Simulation summary

r2SCAN + Boltzmann transport with electron-phonon scattering run on L12 Au3Li (remark: this method missed its lab check on Hall coefficients for a constant mean free path) finished: ordinary RH at 295 K (low-field limit, negative if electron-like) = 0.831 ×10⁻¹⁰ m³/C, 295 K carrier Hall mobility (phonon scattering only) = 10 cm2/V·s
HSE06 + Boltzmann transport with a constant relaxation time run on Rh5Si3 (space group No. 55), r2SCAN structure, axes c < a < b (remark: the same calculation in r2SCAN missed its lab check on Hall coefficients for a constant mean free path) finished: weak-field ordinary Hall coefficient at 295 K with the magnetic field along the a axis = 0.979 ×10⁻¹⁰ m³/C, ordinary low-field Hall coefficient RH for B ∥ b at 295 K (negative for electrons) = 0.792 ×10⁻¹⁰ m³/C, initial slope dρ_H/dB of the ordinary Hall resistivity at 295 K for B ∥ c (negative if electron-like) = 1.29 ×10⁻¹⁰ m³/C, directionally averaged low-field Hall coefficient R0 at T = 295 K = 1.02 ×10⁻¹⁰ m³/C
r2SCAN + Boltzmann transport with a constant relaxation time run on filled β-Mn-type Re2Mo3C, r2SCAN structure (remark: this method missed its lab check on Hall coefficients for a constant mean free path) finished: ordinary RH at 295 K (low-field limit, negative if electron-like) = -0.168 ×10⁻¹⁰ m³/C
PBEsol + Boltzmann transport with a constant mean free path run on AuYGe (space group No. 186), r2SCAN structure (remark: the same calculation in r2SCAN missed its lab check; the mean Hall coefficient's sign depends on the scattering that is assumed; so anisotropic that a polycrystal's value can lie far from the mean) finished: weak-field ordinary Hall coefficient at 295 K with the magnetic field along the a axis = -49.2 ×10⁻¹⁰ m³/C, initial slope dρ_H/dB of the ordinary Hall resistivity at 295 K for B ∥ c (negative if electron-like) = -7.00 ×10⁻¹⁰ m³/C, directionally averaged low-field Hall coefficient R0 at T = 295 K = -35.1 ×10⁻¹⁰ m³/C
HSE06 + Boltzmann transport with a constant relaxation time run on Y2CH2 (space group No. 164), r2SCAN structure (remark: the same calculation in r2SCAN missed its lab check on Hall coefficients for a constant mean free path; its Fermi surface is small, so slight doping could change this greatly; the mean Hall coefficient's sign depends on the scattering that is assumed) finished: weak-field ordinary Hall coefficient at 295 K with the magnetic field along the a axis = 290 ×10⁻¹⁰ m³/C, initial slope dρ_H/dB of the ordinary Hall resistivity at 295 K for B ∥ c (negative if electron-like) = 332 ×10⁻¹⁰ m³/C, directionally averaged low-field Hall coefficient R0 at T = 295 K = 304 ×10⁻¹⁰ m³/C
HSE06 + Boltzmann transport with a constant relaxation time run on SrPtSi (space group P213), r2SCAN structure (remark: the same calculation in r2SCAN missed its lab check on Hall coefficients for a constant mean free path) finished: ordinary RH at 295 K (low-field limit, negative if electron-like) = 11.1 ×10⁻¹⁰ m³/C
LAK + Boltzmann transport with a constant mean free path run on CuLuSi (space group No. 194), r2SCAN structure (remark: the same calculation in r2SCAN missed its lab check; the mean Hall coefficient's sign depends on the scattering that is assumed) finished: weak-field ordinary Hall coefficient at 295 K with the magnetic field along the a axis = -0.802 ×10⁻¹⁰ m³/C, initial slope dρ_H/dB of the ordinary Hall resistivity at 295 K for B ∥ c (negative if electron-like) = -5.78 ×10⁻¹⁰ m³/C, directionally averaged low-field Hall coefficient R0 at T = 295 K = -2.46 ×10⁻¹⁰ m³/C
r2SCAN + Boltzmann transport with a constant relaxation time run on L12 Pb3Na, r2SCAN structure (remark: this method missed its lab check on Hall coefficients for a constant mean free path) finished: ordinary RH at 295 K (low-field limit, negative if electron-like) = -1.04 ×10⁻¹⁰ m³/C
HSE06 + Boltzmann transport with a constant relaxation time run on Mo6TlSe8 (space group No. 148), r2SCAN structure (remark: the same calculation in r2SCAN missed its lab check on Hall coefficients for a constant mean free path; a component's sign depends on the scattering that is assumed) finished: weak-field ordinary Hall coefficient at 295 K with the magnetic field along the a axis = 7.93 ×10⁻¹⁰ m³/C, initial slope dρ_H/dB of the ordinary Hall resistivity at 295 K for B ∥ c (negative if electron-like) = 13.6 ×10⁻¹⁰ m³/C, directionally averaged low-field Hall coefficient R0 at T = 295 K = 9.82 ×10⁻¹⁰ m³/C
PBEsol + Boltzmann transport with a constant mean free path run on Ni3Ti-type Pd3Hf, r2SCAN structure (remark: the same calculation in r2SCAN missed its lab check; a component's sign depends on the scattering that is assumed) finished: weak-field ordinary Hall coefficient at 295 K with the magnetic field along the a axis = -2.84 ×10⁻¹⁰ m³/C, initial slope dρ_H/dB of the ordinary Hall resistivity at 295 K for B ∥ c (negative if electron-like) = 18.1 ×10⁻¹⁰ m³/C, directionally averaged low-field Hall coefficient R0 at T = 295 K = 4.15 ×10⁻¹⁰ m³/C
LAK + Boltzmann transport with a constant mean free path run on Rh3Li (space group No. 44), r2SCAN structure, axes a < c < b (remark: the same calculation in r2SCAN missed its lab check; so anisotropic that a polycrystal's value can lie far from the mean) finished: weak-field ordinary Hall coefficient at 295 K with the magnetic field along the a axis = 0.697 ×10⁻¹⁰ m³/C, ordinary low-field Hall coefficient RH for B ∥ b at 295 K (negative for electrons) = 0.681 ×10⁻¹⁰ m³/C, initial slope dρ_H/dB of the ordinary Hall resistivity at 295 K for B ∥ c (negative if electron-like) = 1.34 ×10⁻¹⁰ m³/C, directionally averaged low-field Hall coefficient R0 at T = 295 K = 0.906 ×10⁻¹⁰ m³/C
r2SCAN+SOC + Boltzmann transport with a constant relaxation time run on BiCuCa (space group No. 194), r2SCAN structure (remark: the same calculation in r2SCAN missed its lab check on Hall coefficients for a constant mean free path; without dispersion, so weakly bound layers or chains may lie too far apart; its Fermi surface is small, so slight doping could change this greatly; it has a gap, or nearly one, in some functional, so may be no metal; the mean Hall coefficient's sign depends on the scattering that is assumed; so anisotropic that a polycrystal's value can lie far from the mean) finished: weak-field ordinary Hall coefficient at 295 K with the magnetic field along the a axis = 199 ×10⁻¹⁰ m³/C, initial slope dρ_H/dB of the ordinary Hall resistivity at 295 K for B ∥ c (negative if electron-like) = 259 ×10⁻¹⁰ m³/C, directionally averaged low-field Hall coefficient R0 at T = 295 K = 219 ×10⁻¹⁰ m³/C
HSE06 + Boltzmann transport with a constant mean free path run on LaIr3Ge2 (space group P6/mmm), r2SCAN structure (remark: the same calculation in r2SCAN missed its lab check; so anisotropic that a polycrystal's value can lie far from the mean) finished: weak-field ordinary Hall coefficient at 295 K with the magnetic field along the a axis = 1.08 ×10⁻¹⁰ m³/C, initial slope dρ_H/dB of the ordinary Hall resistivity at 295 K for B ∥ c (negative if electron-like) = -10.7 ×10⁻¹⁰ m³/C, directionally averaged low-field Hall coefficient R0 at T = 295 K = -2.85 ×10⁻¹⁰ m³/C
HSE06 + Boltzmann transport with a constant relaxation time run on Ga4Cr (space group No. 229), r2SCAN structure (remark: the same calculation in r2SCAN missed its lab check on Hall coefficients for a constant mean free path; its Fermi surface is small, so slight doping could change this greatly; the mean Hall coefficient's sign depends on the scattering that is assumed; may not be converged) finished: ordinary RH at 295 K (low-field limit, negative if electron-like) = 72.2 ×10⁻¹⁰ m³/C
r2SCAN + Boltzmann transport with a constant relaxation time run on NbO (space group No. 221), r2SCAN structure (remark: this method missed its lab check on Hall coefficients for a constant mean free path; the mean Hall coefficient's sign depends on the scattering that is assumed) finished: ordinary RH at 295 K (low-field limit, negative if electron-like) = 0.151 ×10⁻¹⁰ m³/C
PBEsol + Boltzmann transport with a constant relaxation time run on AlNiHf (space group No. 189), r2SCAN structure (remark: the same calculation in r2SCAN missed its lab check on Hall coefficients for a constant mean free path; so anisotropic that a polycrystal's value can lie far from the mean) finished: weak-field ordinary Hall coefficient at 295 K with the magnetic field along the a axis = -0.314 ×10⁻¹⁰ m³/C, initial slope dρ_H/dB of the ordinary Hall resistivity at 295 K for B ∥ c (negative if electron-like) = 57.3 ×10⁻¹⁰ m³/C, directionally averaged low-field Hall coefficient R0 at T = 295 K = 18.9 ×10⁻¹⁰ m³/C
r2SCAN + Boltzmann transport with a constant mean free path run on PbPdY (space group No. 189), r2SCAN structure (remark: this method missed its lab check; so anisotropic that a polycrystal's value can lie far from the mean) finished: weak-field ordinary Hall coefficient at 295 K with the magnetic field along the a axis = -0.150 ×10⁻¹⁰ m³/C, initial slope dρ_H/dB of the ordinary Hall resistivity at 295 K for B ∥ c (negative if electron-like) = 26.8 ×10⁻¹⁰ m³/C, directionally averaged low-field Hall coefficient R0 at T = 295 K = 8.83 ×10⁻¹⁰ m³/C
r2SCAN + Boltzmann transport with a constant mean free path run on Co3ZrB2 (space group No. 191), r2SCAN structure (remark: this method missed its lab check; the lattice has imaginary phonons at 295 K in one or more functionals; the mean Hall coefficient's sign depends on the scattering that is assumed; the bands' parts of the mean Hall coefficient nearly cancel, so unequal scattering could change even its sign; so anisotropic that a polycrystal's value can lie far from the mean) finished: weak-field ordinary Hall coefficient at 295 K with the magnetic field along the a axis = 0.265 ×10⁻¹⁰ m³/C, initial slope dρ_H/dB of the ordinary Hall resistivity at 295 K for B ∥ c (negative if electron-like) = -0.808 ×10⁻¹⁰ m³/C, directionally averaged low-field Hall coefficient R0 at T = 295 K = -0.093 ×10⁻¹⁰ m³/C
r2SCAN+SOC + Boltzmann transport with a constant relaxation time run on rock-salt SnP (space group Fm-3m), r2SCAN structure (remark: the same calculation in r2SCAN missed its lab check on Hall coefficients for a constant mean free path) finished: ordinary RH at 295 K (low-field limit, negative if electron-like) = -1.90 ×10⁻¹⁰ m³/C
r2SCAN+SOC + Boltzmann transport with a constant mean free path run on Ru2LuSi2 (space group No. 139), r2SCAN structure (remark: the same calculation in r2SCAN missed its lab check) finished: weak-field ordinary Hall coefficient at 295 K with the magnetic field along the a axis = 1.86 ×10⁻¹⁰ m³/C, initial slope dρ_H/dB of the ordinary Hall resistivity at 295 K for B ∥ c (negative if electron-like) = 0.983 ×10⁻¹⁰ m³/C, directionally averaged low-field Hall coefficient R0 at T = 295 K = 1.57 ×10⁻¹⁰ m³/C
r2SCAN + Boltzmann transport with a constant relaxation time run on half-Heusler PdMgSb, r2SCAN structure (remark: this method missed its lab check on Hall coefficients for a constant mean free path) finished: ordinary RH at 295 K (low-field limit, negative if electron-like) = 1.71 ×10⁻¹⁰ m³/C
r2SCAN+SOC + Boltzmann transport with a constant mean free path run on PdTiGe (space group No. 189), r2SCAN structure (remark: the same calculation in r2SCAN missed its lab check; the mean Hall coefficient's sign depends on the scattering that is assumed) finished: weak-field ordinary Hall coefficient at 295 K with the magnetic field along the a axis = -4.50 ×10⁻¹⁰ m³/C, initial slope dρ_H/dB of the ordinary Hall resistivity at 295 K for B ∥ c (negative if electron-like) = 2.95 ×10⁻¹⁰ m³/C, directionally averaged low-field Hall coefficient R0 at T = 295 K = -2.02 ×10⁻¹⁰ m³/C
HSE06 + Boltzmann transport with a constant mean free path run on Na2CdSn (space group P63/mmc), r2SCAN structure (remark: the same calculation in r2SCAN missed its lab check; its Fermi surface is small, so slight doping could change this greatly; so anisotropic that a polycrystal's value can lie far from the mean) finished: weak-field ordinary Hall coefficient at 295 K with the magnetic field along the a axis = -693 ×10⁻¹⁰ m³/C, initial slope dρ_H/dB of the ordinary Hall resistivity at 295 K for B ∥ c (negative if electron-like) = 528 ×10⁻¹⁰ m³/C, directionally averaged low-field Hall coefficient R0 at T = 295 K = -286 ×10⁻¹⁰ m³/C
r2SCAN + Boltzmann transport with a constant relaxation time run on GaSrGe (space group No. 194), r2SCAN structure (remark: this method missed its lab check on Hall coefficients for a constant mean free path; the mean Hall coefficient's sign depends on the scattering that is assumed) finished: weak-field ordinary Hall coefficient at 295 K with the magnetic field along the a axis = -3.83 ×10⁻¹⁰ m³/C, initial slope dρ_H/dB of the ordinary Hall resistivity at 295 K for B ∥ c (negative if electron-like) = -2.80 ×10⁻¹⁰ m³/C, directionally averaged low-field Hall coefficient R0 at T = 295 K = -3.49 ×10⁻¹⁰ m³/C